Computed values

densified SiO2 glass, reaction Si-O + NH3 → Si-NH2 + H-O of one molecule with one Si-O bond, avg. over 3 typical bond sites by PBE0-D3(BJ) on r²SCAN+rVV10 geometries (remark: barely checked against measurements; the glass is a bond-switching model; probably about 0.2 eV too low, to judge by coupled cluster on molecules; at some sites the attacked bond doesn't fully break; at some sites a higher saddle may lie on the way; at some sites it includes the molecule's move from another atom, where it may react more easily) -> reaction barrier measured from the molecule's most stable state beside the bond 2.20 eV
otherwise H-covered Ge(001)-2×1, reaction AsCl3(g) → AsCl2* + Cl* (dissociative adsorption) at the two atoms of one dimer (bare Ge and bare Ge), 2.56 nm² cell by HSE06-D3(BJ)//r²SCAN+rVV10 (remark: r2SCAN+rVV10 missed its lab check on barriers; a barrierless path may exist) -> activation barrier relative to the adsorbed state 0.09 eV, apparent barrier referenced to separated reactants -0.67 eV, reverse activation barrier E_a(rev) 2.05 eV, overall energy barrier (largest rise from any state to a later one) 0.09 eV
NH2/NH-terminated β-Si3N4(0001) (6.0 NH2/nm², 6.0 NH/nm²), etch step (*N)2(*NH)Si(OH) + HCl(g) → (*N)2(*NH)SiCl + H2O(g) (HCl replacing OH), in-plane cell area of 1.50 nm² by r²SCAN+rVV10 (remark: this method missed its lab check on barriers; a higher saddle may lie on the way; a proton is already shared or passed in the adsorbed state) -> activation barrier relative to the adsorbed reactants 2.44 eV
unpassivated, adsorbate-free Si(001) surface, 2×1, reaction GeH3CH3(g) → GeH2CH3* + H* (dissociative adsorption) at neighbouring atoms of two dimers in one row (bare Si and bare Si), surface supercell of 2.36 nm² by rev-vdW-DF2//r²SCAN+rVV10 (remark: r2SCAN+rVV10 missed its lab check on barriers) -> activation barrier relative to the adsorbed state 0.45 eV